Simulation summary

DFT (PBE) gives Hf2GeSiO8 in #82 a density ρ of 7.932 g/cm3, an average nearest-neighbor distance of 1.798 Å, a unit cell dimension a of 4.819 Å and an average nearest-neighbor distance around Hf (CN = 8) of 2.204 Å. r2SCAN meta-GGA predicts that an ultrathin sheet of orthorhombic WTe2 (1 layer) (remark: doubtful: the k-mesh, or the interpolation on it, may be too coarse) has a mean density of states in a window of roughly ±0.2 eV centred on EF of 0.148 states/eV per atom. DFT (PBEsol) predicts that vacancy-ordered double perovskite Cs2PtCl6 in #225 has a ΔEf of -1.4 eV atom⁻¹. DFT (PBE) gives a (001)-oriented Fe3Ni2 surface in #12 (16.5 Å film) a surface energy γ of 2.3 J m⁻². HSEsol predicts that YScNb2O8 in #3 has a theoretical band gap of 5.1 eV. DFT (PBE) predicts that a (11-20)-oriented SnGeSi4 surface in #156 (6.1 Å film, hydrogen-capped) has a theoretical band gap of 1.5 eV. DFT (PBEsol) gives Si replacing N (SiN) (next to 3 Al and 1 Ga) in Ga5AlN3P3 in #156 (1 in 9) (remark: doubtful) a substitution energy of 2.5 eV. DFT (PBE) gives a (110)-oriented CrS2 surface in #122 (7.2 Å film) an average nearest-neighbor distance of 2.207 Å, a film thickness t from the outermost nuclear positions of 5.123 Å and a separation of the closest pair of atoms of 2.138 Å.